{"formula": "HfVO4", "sg": "I-4m2", "xc": "r2SCAN+rVV10", "density of states within about 0.2 eV of the Fermi level [states/eV per atom]": 0.566, "spin polarisation near the Fermi level [%]": 100, "largest spin moment on one atom [μB]": 1.084}
{"formula": "trigonal yttrium hafnium nitride Y₂Hf₃N₄", "sg": "#164", "xc": "HSE06", "density of states within about 0.2 eV of the Fermi level [states/eV per atom]": 0.206}